Calculated properties

When CaPtMnSi2 [I-4m2] is calculated with MACE-MPA-0 (machine-learned potential), the bulk modulus B is 101 GPa.
When Ba2Se2S [P-1] is calculated with PBEsol, the bulk modulus B is 39 GPa.
We ran MACE-MPA-0 (machine-learned potential) on MgHg2Zn2Se5 [I-4m2] and found that its bulk modulus B is 46 GPa.
When Zr3BN [R32] is calculated with PBEsol, the bulk modulus B is 170 GPa.
We ran PBEsol on In2GaPBi2 [P3m1] and found that its bulk modulus B is 45 GPa.
We ran PBEsol on Pt7Au [Fm-3m] and found that its bulk modulus B is 272 GPa.
We ran PET-OMat-S (machine-learned potential) on TiCoMo [Imma] and found that its bulk modulus B is 187 GPa.
When Fe2Pt3Ni [C2/m] is calculated with PBEsol, the bulk modulus B is 232 GPa.
We ran HISS on ScAgGa [P-6m2] and found that its bulk modulus B is 92 GPa.
When Al5NP4 [Imm2] is calculated with GFN1-xTB (tight binding), the bulk modulus B is 72 GPa.
We ran MACE-MPA-0 (machine-learned potential) on Ti2VB6 [P6/mmm] and found that its bulk modulus B is 302 GPa.
When KAuS2 [P4/mbm] is calculated with SevenNet-0 (machine-learned potential), the bulk modulus B is 17 GPa.
When Rh2CdHg3 [Cmmm] is calculated with HSE06, the bulk modulus B is 118 GPa.
When RhPt2Al2 [P-3m1] is calculated with PBEsol, the bulk modulus B is 190 GPa.
We ran LDA on In2Ga2P3Sb [Cmm2] and found that its bulk modulus B is 71 GPa.
We ran SevenNet-l3i5 (machine-learned potential) on MgGa2S3Se [P1] and found that its bulk modulus B is 36 GPa.
We ran MACE-MPA-0 (machine-learned potential) on Sc2Ru2Al [Immm] and found that its bulk modulus B is 126 GPa.
We ran rVV10 on MoTaSe4 [P-6m2] and found that its bulk modulus B is 49 GPa.
We ran PBEsol on MnFe2Ni [R-3m] (remark: doubtful) and found that its bulk modulus B is 221 GPa.
When Zn2Cd2SeTe3 [Amm2] is calculated with PBEsol, the bulk modulus B is 48 GPa.
When K2PbBr4 [C2/m] is calculated with rev-vdW-DF2 (remark: doubtful: it relaxed to a cell whose proportions differ from the given one's by over 8%), the bulk modulus B is 13 GPa.
When ZrGeO4 [I41/a] is calculated with PET-OMAD-S (machine-learned potential), the bulk modulus B is 218 GPa. In experiments on it, the bulk modulus is 238 GPa.
When Pt4Ge4Te3S [R3] is calculated with PET-MAD-S 1.6 (machine-learned potential), the bulk modulus B is 121 GPa.
When Mg3Mo2WRh6 [Cmmm] is calculated with PBEsol, the bulk modulus B is 177 GPa.
We ran SevenNet-l3i5 (machine-learned potential) on KSrP [F-43m] and found that its bulk modulus B is 27 GPa.
When Mg3Y2Mn [P4/mmm] is calculated with MACE-MPA-0 (machine-learned potential), the bulk modulus B is 39 GPa.
When Eu4AgAs [Cmmm] is calculated with HSE06+D3(BJ), the bulk modulus B is 28 GPa.
When SrPdCl4 [I4/mcm] is calculated with HSEsol, the bulk modulus B is 41 GPa.
We ran PBEsol on InGa6P5As2 [R3m] and found that its bulk modulus B is 76 GPa.
We ran PBEsol on AgIn2BiS2 [I-4m2] and found that its bulk modulus B is 50 GPa.
When Ti3Ru [Pm-3n] is calculated with PET-OMAD-S (machine-learned potential) (remark: doubtful: the cell is unstable against strain in DFT), the bulk modulus B is 144 GPa.
We ran PBEsol on Ti4O [Pm-3m] and found that its bulk modulus B is 163 GPa.